Crystal  Space group  Functional  Result
rhombohedral Ga4BAs5  R3m, rhombohedral  GFN1-xTB (tight binding)  V/N 22 Å³/atom
MgZnHfTiN4  P2/m  RPA@r2SCAN  formation energy -1.2 eV per atom